Computed values

* interstitial H in amorphous In-Ti oxide (In:Ti = 5:1): DD-PBE0 + transition-state theory with r2SCAN prefactors (remark: a learned potential made the glass; the activation energy is too high, to judge by measurements on In-Ga-Zn oxides) sample-to-sample standard deviation of the diffusion activation energy, charge +1, 100–400 °C 0.16 eV
* amorphous In-Ga-Zn oxide (In:Ga:Zn = 3:2:1), Ga atom (bonded to 4 O; 2.51 Å from the defect) at interstitial H (charge -1; as a hydroxyl; nearest metals Ga at 2.3 Å, Ga at 2.5 Å, In at 2.6 Å, In at 3.1 Å and In at 3.2 Å): r²SCAN (remark: such values missed their lab check; a learned potential made the glass; metals trap two of the electrons, and in HSE06 such forms are almost never as stable as charge +1; includes a lasting rearrangement of the glass) ⁷¹Ga quadrupolar coupling constant C_Q 18.6 MHz, EFG asymmetry parameter η 0.84
* M-phase (P21/c) HfO₂ (-111) film with 6 layers of metal ions and vacuum on both sides, unterminated, 1 La on Hf sites and 1 F on O sites per 44 Å² cell, dopants in the surface cation layer: r2SCAN+rVV10 (remark: not checked against measurements) average change in bond vectors upon doping, cation layer 1 counted from the surface near the dopants 0.30 Å, average change in bond vectors upon doping, cation layer 2 counted from the surface near the dopants 0.07 Å, average change in bond vectors upon doping, cation layer 3 counted from the surface near the dopants 0.02 Å, average change in bond vectors upon doping, cation layer 4 counted from the surface near the dopants 0.01 Å, average change in bond vectors upon doping, cation layer 5 counted from the surface near the dopants 0.01 Å, average change in bond vectors upon doping, cation layer 6 counted from the surface near the dopants 0.01 Å
* reaction Al(N(CH3)2)(acac)* → Al(acac)* + N(CH3)2* on Al/Cu-terminated η2-CuAl(001) (axes b < c < a), acac: acetylacetonate: RPBE//rev-vdW-DF2 (remark: this method puts whole depositions too far uphill) ΔrE for separately adsorbed species 0.44 eV